First-principles data

compound  symmetry  case  theory  remark  result
La4ScSbSe2  P2/m  -  r2SCAN  -  Debye temperature from elastic wave velocities 197.6 K
COSe  R3m  at 2 GPa  TASK  -  directional harmonic mean hole mass ⟨1/mh*⟩⁻¹ 2.097 m0
TaCr2InB4  Pmmm  -  PET-OMat-S (machine-learned potential)  -  formation energy per atom -0.33 eV per atom
Cr5Ge  Cmmm  -  HSE06  -  calculated energy band gap 0.00 eV
Ge6Si3C  R3m  -  LDA  doubtful: it includes the strain energy of another functional's geometry  formation energy per atom 0.29 eV per atom
V3Zn  Pm-3m  -  LAK  doubtful: it includes the strain energy of another functional's geometry  formation energy per atom 0.03 eV per atom
InB4AsPSb3  P1  -  HSE06  -  density of states within about 0.2 eV of the Fermi energy 0.106 states/eV per atom
Ca2MgAuN  P4/mmm  -  r2SCAN  -  density of states within about 0.2 eV of the Fermi energy 0.496 states/eV per atom; VRH shear modulus G 35.66 GPa; Hill Young's modulus EH 90.88 GPa; elastic stiffness constant C11 124.5 GPa; elastic stiffness constant C12 26.45 GPa; elastic stiffness constant C13 42.11 GPa
F  Cmce  -  HSE06+D3  -  cell volume per atom 15.6 Å³/atom
MgMnSe2  P-4m2  at 6 GPa  LDA  -  magnetization M 1.25 μB/atom
Ti8AgAuIn6  I4/mmm  -  PBEsol  -  density of states within about 0.4 eV of the Fermi energy 0.960 states/eV per atom
Rb3NbO4  I-42m  -  HSE06  -  calculated direct gap Eg,dir 4.761 eV; directional harmonic mean hole mass ⟨1/mh*⟩⁻¹ 3.720 m0
AuBiF6  Fm-3m  -  LDA  without LO-TO splitting  highest Γ-point phonon frequency 489 1/cm
Fe2Co7Pt3  Cm  -3% biaxial strain in the (001) plane  HSE12s  doubtful: the run may have ended in a false, metastable or unconverged electronic or spin state  density of states within about 0.4 eV of the Fermi energy 0.254 states/eV per atom; spin polarization ratio near the Fermi energy -21.34 %; largest local spin magnetic moment μ_spin 3.527 Bohr magnetons
C4H8CuN2O4  P2_1/c  -  HSE06+D3  -  magnetization M 0.05 μB/atom
CsCdCl2Br  P4/mmm  -  BLYP  -  formation energy per atom -1.61 eV per atom
Ti2WFe3  P4/mmm  -  vdW-DF-cx  doubtful: it includes the strain energy of another functional's geometry  formation energy per atom -0.24 eV per atom
GaInAl2N4  C2/m  +1.5% uniaxial strain along [001], other dimensions held  mBEEF  -  calculated direct gap Eg,dir 2.763 eV
Rb3NbSe3Te  Cm  Cm order with 53% unlike pairs  PBEsol  -  cell volume per atom 36.0 Å³/atom
CaLiAs  P-6m2  -  PBEsol  -  cell volume per atom 20.9 Å³/atom
K2MoF6  P-3m1  -  MACE-MPA-0 (machine-learned potential)  -  frequency of the lowest Γ-point optical mode (negative values denote imaginary frequencies) -58.57 1/cm
Ba2ScSe4  I4/mmm  -  SevenNet-l3i5 (machine-learned potential)  -  bulk elastic modulus 38 GPa
Si2HCl5  P2_1/c  +1.2% uniaxial strain along [001]  HSE06+D3  -  calculated energy band gap 6.14 eV
LaAlSe2  Cm  at 3 GPa  r2SCAN  -  cell volume per atom 24.0 Å³/atom
Ru2RhNi2Al5  R-3m  -  r2SCAN  -  formation energy per atom -0.83 eV per atom
Ta3Nb3W4Mo4  Amm2  Amm2 order with 33% unlike pairs  HSE06  doubtful: it includes the strain energy of another functional's geometry  energy relative to the Cmmm ordering -0.368 meV atom⁻¹
Sc3PTe2  C2/c  -  MACE-MPA-0 (machine-learned potential)  -  cell volume per atom 23.3 Å³/atom
ZnWN2  P6_3mc  at 20 GPa  LDA  -  density of states within about 0.2 eV of the Fermi energy 0.017 states/eV per atom
ZnSnGePAs  P1  +2% biaxial strain in the (001) plane  HSE06  -  calculated direct gap Eg,dir 0.623 eV
Li2SiWO6  R3  -  PBEsol  -  εs 17.1
Pd2Pb3  P6_3/mmc  -  r2SCAN  -  formation energy per atom -0.25 eV per atom
Cs3Rb2CuBiSb  R3m  at 4 GPa  HSE06  -  lattice parameter a 6.018 Å; unit-cell parameter c 27.75 Å; volumetric mass density 5.517 g cm⁻³; ⟨dNN⟩ 3.166 Å; min. Bi–1NN distance 2.527 Å; maximum distance from Bi to its first-shell neighbors 2.527 Å